Computed values

Crystal; Symmetry; Functional; CBM effective mass [m0]
AlBr3; R-3; r2SCAN meta-GGA; 1.13
Gd2S3-type Y2O3; Pnma; r2SCAN meta-GGA; 0.69
PbGe3Se4; Pm; r2SCAN meta-GGA; 0.25
Na3SbO3; I-43m; r2SCAN meta-GGA; 6.20
LiNbO3-type TiZnO3; -; r2SCAN meta-GGA; 3.06
BaTeO3; P2_1/m; r2SCAN meta-GGA; 2.21
CuLaS2; P2_1/c; r2SCAN meta-GGA; 0.71
BeLiSb; P6_3mc; r²SCAN+rVV10, without spin-orbit coupling; 0.36